{"formula": "wurtzite ZnO", "sg": "#186", "case": "Cu–vacancy complex (Cu(Zn)–V(Zn)), charge +1, spin 2, about C1 symmetry, nucleus: Zn with 4 O at 1.94 to 2.01 Å, 4.55 Å from the atom with the most spin", "xc": "r²SCAN on HSE06 geometries", "remark": "the ground state is unsure; sensitive to the k-mesh", "zinc-67 nuclear quadrupole coupling constant (NQCC) [MHz]": 13.9, "spin density integrated over the atom's Voronoi cell [electrons]": 0.013}
{"formula": "InGaZnO4", "sg": "P2/m", "case": "vacancy of In next to a vacancy of O, Ga and Zn ordered in rows, charge 0, spin 1/2, on the In site with 6 O at a mean 2.19 Å and the O site with 3 In and 1 Zn at a mean 2.12 Å, about Cs symmetry, nucleus: Zn with 5 O at 1.97 to 2.20 Å, 2.02 Å from the atom with the most spin", "xc": "DD-PBE0 on HSE06 geometries", "zinc-67 nuclear quadrupole coupling constant (NQCC) [MHz]": -7.58, "spin density integrated over the atom's Voronoi cell [electrons]": 0.007}